Computed values

At the r²SCAN level, Fe (Fm-3m) (remark: doubtful) shows a bulk modulus of 315 GPa. As measured, Fe (α (bcc), Im-3m) has a bulk modulus of 167 GPa (300 K).